N at the C position (site 4 of 6) in ordered SnSi2.5Ge0.5C3 [R3m, No. 160] (1 in 18) was studied in BEEF-vdW (remark: doubtful: it includes the strain energy of another functional's geometry), where its substitution energy E_sub equals 0.50 eV.
Within r²SCAN, S substituting for Cl (2-fold site) in H8CdCuO4Cl4 [P-1] (1 in 12) is found to have a substitution energy E_sub of 2.46 eV.
Pb at the As position in As1 Ni1 Ti2 [P-1, No. 2] (1 in 8) was studied in SOGGA (remark: doubtful: it includes the strain energy of another functional's geometry), where its substitution energy E_sub equals 2.99 eV.
As substituting for P (next to 2 Al and 2 B) in GaAl3B2P6 [C2] (1 in 18) was studied in r²SCAN, where its substitution energy E_sub equals 0.33 eV.
O substituting for N (site 4 of 4) in YSc6N7 [Immm] (1 in 14) was studied in HSE, where its substitution energy E_sub equals -2.90 eV.
Within GGA-PBEsol, Sn substituting for Cu in infinite-layer SrCuO2 [P4/mmm] (1 in 8) (remark: doubtful) is found to have a substitution energy E_sub of -1.17 eV.
Gd at the Pb position in rock-salt PbSe (1 in 16) was studied in PET-OMat-S (machine-learned potential), where its substitution energy E_sub equals -3.03 eV.
Pb at the Ga position (site 4 of 5) in ordered In0.375Ga0.625P0.875As0.125 [Pmm2, No. 25] (1 in 10) was studied in r²SCAN (remark: doubtful), where its substitution energy E_sub equals 1.96 eV.
Ba at the K position in Br1 F4 K1 [I4/mcm, No. 140] (1 in 4) was studied in r2SCAN+D4, where its substitution energy E_sub equals -2.77 eV.
Pb at the Ge position in β-MoGe2 (1 in 18) was studied in HSE (remark: doubtful: it includes the strain energy of another functional's geometry), where its substitution energy E_sub equals 2.21 eV.
Within r²SCAN, Fe at the Cu position (site 2 of 5) in Al1 Cu7 Y2 [P-4m2, No. 115] (1 in 28) is found to have a substitution energy E_sub of 0.69 eV.
Zn at the Bi position in rhombohedral BiFeO3 [R3c, No. 161] (1 in 6) was studied in HSE (remark: doubtful: it includes the strain energy of another functional's geometry), where its substitution energy E_sub equals 1.51 eV.